Calculated properties

When an In atom (in CH3In; bonded to C, and to 3 Cu of the surface) of reacted InMe3 (split into CH3In (on Cu) and 2 × CH3 (on Cu)) on adsorbate-free Cu(111) (adsorbate coverage of 1.14 per nm²) is calculated with r2SCAN+rVV10 (remark: other products may be lower), the In–C bond length is 2.16 Å, the shortest adsorbate–surface In–Cu distance is 2.54 Å, the length of the longest bond from indium to surface copper is 2.67 Å and the vertical distance above the highest heavy atom of the adsorbate-free surface is 2.1 Å.

When an In atom (in CH3In; bonded to C, and to 4 Mo of the surface) of reacted InMe3 (split into CH3In (on Mo) and 2 × CH3 (on Mo)) on bare Mo(110) (coverage 0.89 per nm²) is calculated with r2SCAN+rVV10 (remark: other products may be lower), the In–C bond length is 2.16 Å, the shortest adsorbate–surface In–Mo distance is 2.79 Å, the length of the longest bond from indium to surface molybdenum is 3.16 Å and the vertical distance above the highest heavy atom of the adsorbate-free surface is 2.3 Å.